Compound & Space group & System & Method & Remark & Result \\
\hline
Au2PBi & I-42d & on the lattice of In2PBi & SCAN+rVV10 & - & electronic density of states near the Fermi level (within about 0.2 eV) 0.808 states/eV per atom \\
V5Ru3 & P4/mmm & - & rev-vdW-DF2 & - & electronic density of states near the Fermi level (within about 0.2 eV) 1.098 states/eV per atom \\
In6Ag2Ga & P-3m1 & on the lattice of Mg6Ag2Ga & SOGGA & - & electronic density of states near the Fermi level (within about 0.2 eV) 0.337 states/eV per atom \\
SiTe2 & I4/mcm & - & LDA+SOC & doubtful & electronic density of states near the Fermi level (within about 0.2 eV) 0.434 states/eV per atom \\
Te & Pm-3m & - & LDA & - & electronic density of states near the Fermi level (within about 0.2 eV) 0.565 states/eV per atom; average electron speed at the Fermi level 15.65 10⁵ m/s \\
Ti2CoPt2CuAl2 & P-4m2 & +3% shear, axes [001] and [100] & r²SCAN & not the ground state & electronic density of states near the Fermi level (within about 0.2 eV) 0.277 states/eV per atom; spin polarization around the Fermi energy 11.47 %; maximum atom-resolved spin moment 1.710 μ_B \\
MgZr4N5 & Immm & - & PBEsol & - & electronic density of states near the Fermi level (within about 0.2 eV) 0.240 states/eV per atom; arithmetic mean of the Voigt and Reuss shear moduli 167.0 GPa; E_VRH 407.6 GPa; Poisson's ratio (Voigt–Reuss–Hill average) 0.220; v_L (polycrystal) 8.400 km/s; polycrystalline shear wave velocity 5.030 km/s \\
Fe4Pt3Ag2 & C2/m & - & PBEsol & - & electronic density of states near the Fermi level (within about 0.2 eV) 0.754 states/eV per atom; spin polarization around the Fermi energy -57.56 %; maximum atom-resolved spin moment 2.888 μ_B \\